formula & case & method & remark & result \\
\hline
an interstitial N2 molecule in amorphous InGaZnO4 of low density (5.24 g/cm³) & at a site beside a void where it rests at charge 0 as an N2 molecule, with N bonded to no metal, and N bonded to no metal, Fermi level at the conduction band minimum, against N2 gas & HSE & a learned potential made the glass; not checked against measurements; without dispersion; one site in one model & E^f (q = 0) 0.43 eV \\
CCHC(C)CHCHCC on Ru(0001) with 2.0 preadsorbed CN per nm² & 1.02 nm² cell & rev-vdW-DF2 & this method missed its lab check on clean surfaces & formation energy ΔEf with respect to gaseous CH₄ and H₂ 8.53 eV; shift in adsorption energy vs. the clean surface (positive if weaker) 0.31 eV \\
CH2CHCCH2 adsorbed on Mo(110) & - & RPBE//rev-vdW-DF2 & the same calculation in rev-vdW-DF2 missed its lab check & formation energy ΔEf with respect to gaseous CH₄ and H₂ 3.62 eV \\